At the r2SCAN-D4/SMD//B3LYP-D4 level, the aqueous reaction H4F2N2Si2 (SMILES F[Si]1(F)N[SiH2]N1) + H3PO4 → SiF2(NHSiH2NH2)(OP(O)(OH)2) (1 M in pure H2O, no dissociation, no explicit solvent waters) (remark: checked against only a few measurements) shows a ΔG of reaction (25 °C) of -121.5 kJ/mol. According to ωB97M-V/SMD//B3LYP-D4, the reaction H3PO4(aq) + Sn(OH)3(OSnF2(OH))(aq) → SnF2(OH)(OP(O)(OH)2)(aq) + Sn(OH)4(aq) (1 M in pure H2O, no dissociation, no explicit solvent waters) (remark: checked against only a few measurements) has a ΔG of reaction (25 °C) of -7.5 kJ/mol and an electronic energy change of the reaction of 8.6 kJ/mol. At the ωB97M-V/SMD//B3LYP-D4 level, the aqueous transformation of the reactants H2O2 and In(OH)2(NHInF2(H2O))(H2O) into the products InF2(OOH)(H2O) and In(OH)2(NH2)(H2O) (1 M in pure H2O, no dissociation, no explicit solvent waters) (remark: checked against only a few measurements) shows a ΔG of reaction (25 °C) of 24.3 kJ/mol and an electronic energy change of the reaction of 40.4 kJ/mol. At the DLPNO-CCSD(T)/CBS//B3LYP-D4 plus ωB97M-V/SMD solvation level, CH3COOH + Si(OH)2(CH3)(OSiH3) = Si(OH)2(CH3)(OC(O)(CH3)) + SiH3(OH) (aqueous, forward reaction) (1 M in pure H2O, no dissociation, no explicit solvent waters) (remark: checked against only a few measurements) shows a ΔG of reaction (25 °C) of 24.4 kJ/mol. According to ωB97M-V/SMD//B3LYP-D4, the aqueous reaction CH3C(O)OOH + SiF(OH)2(CH3) → CH3COOH + SiF(OH)2(OCH3) (undissociated molecules at 1 mol/L in pure water, no explicit solvent) (remark: checked against only a few measurements) has a ΔG of reaction (25 °C) of -324.0 kJ/mol and an electronic energy change of the reaction of -333.6 kJ/mol. According to DLPNO-CCSD(T)/CBS//B3LYP-D4 plus ωB97M-V/SMD solvation, the aqueous reaction H2O2 + Sc(OH)2(OScF(OH)(H2O))(H2O) → ScF(OH)(OOH)(H2O) + Sc(OH)3(H2O) (undissociated molecules at 1 mol/L in pure water, no explicit solvent) (remark: checked against only a few measurements) has a ΔG of reaction (25 °C) of 21.4 kJ/mol. At the ωB97M-V/SMD//B3LYP-D4 level, the aqueous substitution reaction between CH3COOH and Si(OH)3(N(SiH3)2) yielding Si(OH)3(OC(O)(CH3)) and SiH3(NHSiH3) (1 M in pure H2O, no dissociation, no explicit solvent waters) (remark: checked against only a few measurements) shows a ΔG of reaction (25 °C) of -16.4 kJ/mol and an electronic energy change of the reaction of -9.9 kJ/mol. At the ωB97M-V/C-PCM//B3LYP-D4 level, the aqueous reaction H14F2Si10 (SMILES F[Si]1(F)[SiH]2[SiH2][SiH]3[SiH2][SiH]([SiH2]2)[SiH2][SiH]1[SiH2]3) + NH2OH → H17F2NOSi10 (SMILES NO[Si](F)(F)[SiH]1[SiH2][SiH]2[SiH2][SiH2][SiH2][SiH]([SiH2]2)[SiH2]1) (1 M in pure H2O, no dissociation, no explicit solvent waters) (remark: checked against only a few measurements) shows a ΔG of reaction (25 °C) of -66.4 kJ/mol. According to DLPNO-CCSD(T)/CBS//B3LYP-D4 plus ωB97M-V/SMD solvation, the reaction NH2OH + GeH(OH)2(SiH3) → GeH(OH)2(ONH2) + SiH4 in aqueous solution (1 M in pure H2O, no dissociation, no explicit solvent waters) (remark: checked against only a few measurements) has a ΔG of reaction (25 °C) of -27.5 kJ/mol. At the DLPNO-CCSD(T)/CBS//B3LYP-D4 plus ωB97M-V/SMD solvation level, the reaction H2O2 + AlCl2(NH2)(H2O) → AlCl2(ONH2)(H2O) + H2O in aqueous solution (1 M in pure H2O, no dissociation, no explicit solvent waters) (remark: checked against only a few measurements) shows a ΔG of reaction (25 °C) of -93.9 kJ/mol. At the r2SCAN-D4/SMD//B3LYP-D4 level, the reaction Si(NH2)2(NHSiH3)2 + H2O2 → NH3 + Si(NH2)(OOH)(NHSiH3)2 in aqueous solution (1 M in pure H2O, no dissociation, no explicit solvent waters) (remark: checked against only a few measurements) shows a ΔG of reaction (25 °C) of -38.9 kJ/mol. At the ωB97M-V/SMD//B3LYP-D4 level, the aqueous reaction HF + Zn(OH)(TeH)(H2O)2 → ZnF(OH)(H2O)2 + TeH2 (undissociated molecules at 1 mol/L in pure water, no explicit solvent) (remark: checked against only a few measurements; the continuum hydrates HF too weakly) shows a ΔG of reaction (25 °C) of 16.9 kJ/mol and an electronic energy change of the reaction of 31.7 kJ/mol. According to ωB97M-V/SMD//B3LYP-D4, the aqueous reaction Si(OH)(CH3)2(OSiH3) + H2O2 → Si(OH)(CH3)2(OOH) + SiH3(OH) (undissociated molecules at 1 mol/L in pure water, no explicit solvent) (remark: checked against only a few measurements) has a ΔG of reaction (25 °C) of 22.5 kJ/mol and an electronic energy change of the reaction of 25.3 kJ/mol. At the ωB97M-V/SMD//B3LYP-D4 level, the solution-phase reaction SiF3(Si(GeH3)(SiH3)2) + H2O2 → SiF3(OSi(GeH3)(SiH3)2) + H2O (solvent: water) (1 M in pure H2O, no dissociation, no explicit solvent waters) (remark: checked against only a few measurements) shows a ΔG of reaction (25 °C) of -497.8 kJ/mol and an electronic energy change of the reaction of -512.6 kJ/mol. According to PBE0-D3(BJ)/SMD//B3LYP-D4, the reaction HF + AlCl2(AsH2)(H2O) → AsH3 + AlFCl2(H2O) in aqueous solution (1 M in pure H2O, no dissociation, no explicit solvent waters) (remark: checked against only a few measurements; the continuum hydrates HF too weakly) has a ΔG of reaction (25 °C) of -118.0 kJ/mol. At the PBE0-D3(BJ)/SMD//B3LYP-D4 level, the aqueous reaction CH3C(O)OOH + H16GeO2Si9 (SMILES O[Si]1(O)[SiH]2[SiH2][SiH]3[SiH2][SiH]([SiH2]2)[SiH2][GeH]1[SiH2]3) → CH3COOH + H16GeO3Si9 (SMILES O[Si]1(O)[O][GeH]2[SiH2][SiH]3[SiH2][SiH]([SiH2][SiH]1[SiH2]3)[SiH2]2) (1 M in pure H2O, no dissociation, no explicit solvent waters) (remark: checked against only a few measurements) shows a ΔG of reaction (25 °C) of -425.8 kJ/mol.